Au on the Cd site (site 1 of 2) in Cd2HgSe3 (R3, No. 146) (on 1 of 8 sublattice sites) was studied in HSE (remark: doubtful), where its net spin moment of the cell equals 0.000 μB and its largest spin moment on one atom equals 0.000 μB.